First-principles data

DFT (r2SCAN) predicts that hexagonal CaZn₃Al₂ (space group P6/mmm, #191) has a net magnetic moment μ of 0.00 μ_B/atom.
DFT (r2SCAN) gives orthorhombic Nb₆Ga₅Ge₂Si₅ (space group Pmma, #51) a net magnetic moment μ of 0.00 μ_B/atom.
optB86b-vdW predicts that 3R-MoTe2 (space group R3m) has a net magnetic moment μ of 0.00 μ_B/atom.
DFT (r2SCAN) predicts that cubic Ba₄Al₆O₁₂Te (space group I4̄3m, #217) has a net magnetic moment μ of 0.00 μ_B/atom.
DFT (r2SCAN) predicts that rhombohedral Zr₉Sn₄C₆ (space group R3̄m, #166) has a net magnetic moment μ of 0.00 μ_B/atom.
r2SCAN+rVV10 predicts that orthorhombic Ba₃Ge₄Te (space group Pnma, #62) has a net magnetic moment μ of 0.00 μ_B/atom.
DFT (r2SCAN) gives cubic TaMnSb (space group F4̄3m, #216) a net magnetic moment μ of 0.33 μ_B/atom.
DFT (r2SCAN) predicts that tetragonal Cu₂MgGeSe₄ (space group I4̄, #82) has a net magnetic moment μ of 0.00 μ_B/atom.